amorphous In-Ga-Zn oxide (In:Ga:Zn = 1:1:4), Zn atom (bonded to 4 O; 3.48 Å from the defect) at an O vacancy (charge 0; the missing O was bonded to 1 In and 2 Zn; nearest metals Zn at 1.6 Å, Zn at 1.7 Å, In at 1.8 Å, Zn at 2.8 Å and In at 3.0 Å) by LAK on r²SCAN geometries (remark: such values missed their lab check; a learned potential made the glass) -> zinc-67 quadrupolar coupling C_Q 15.2 MHz